Computed values

Compound & Space group & Functional & Remark & Result \\
\hline
F6FeKNi & P312, no. 149 & r²SCAN+U & the magnetic order is undecided & net magnetization 0.3 μ_B/atom \\
BaAgTeF & P4/nmm & r²SCANh & - & calculated minimum direct energy gap 2.61 eV; volumetric mass density 6.50 g/cm³; energy above the lowest-energy combination of other phases -48 meV atom⁻¹ \\
CrF4Rb & P4/mbm, no. 127 & DFT (r2SCAN) & - & largest site-resolved magnetic moment 2.36 Bohr magnetons; Js 0.00 T; magnetic energy difference ΔE = E_other − EFM (lowest-energy other order) -12 meV per magnetic atom \\
CaNiO6Te & P312, no. 149 & r²SCAN+U & - & formation energy from the elements -1.7 eV per atom \\